Calculated properties

InAs (F-43m) with Sc on 6.25% of the In sites (1.1×10²¹ cm⁻³), periodic array of neutral dopants, at the undoped r2SCAN+rVV10 lattice, no spin-orbit coupling by r2SCAN (remark: not checked against measurements) => mean energy of the lowest Sc d level in the conduction band (above the valence band edge) 2.12 eV, bottom of the lowest Sc d level in the conduction band (above the valence band edge) 1.77 eV, top of the lowest Sc d level in the conduction band (above the valence band edge) 2.87 eV, filling of the lowest Sc d level in the conduction band 0.0 %, share on Sc of the lowest Sc d level in the conduction band 47 %